Simulation summary

CoPt5GeSi5 (No. 6) | DFT (PBE) | mean distance from the Co site to its 6 nearest neighbours 2.405 Å
TiCoTe4 (No. 10) | DFT (PBEsol) | mean distance from the Co site to its 6 nearest neighbours 2.573 Å
CoPdNi2Ge4 (No. 6) | DFT (PBEsol) | mean distance from the Co site to its 6 nearest neighbours 2.363 Å
H2CoO2 (No. 8) | DFT (PBEsol) | mean distance from the Co site to its 6 nearest neighbours 2.089 Å